compound & space group & functional & calculated widest gap in the density of states around E$_{F}$ [eV] & calculated highest occupied to lowest unoccupied eigenvalue gap [eV] \\
\hline
Bi$_{4}$Sb$_{2}$Se$_{3}$Te$_{6}$ & P3m1, No. 156 & HSE06+D3(BJ) & 0.676 & 0.676 \\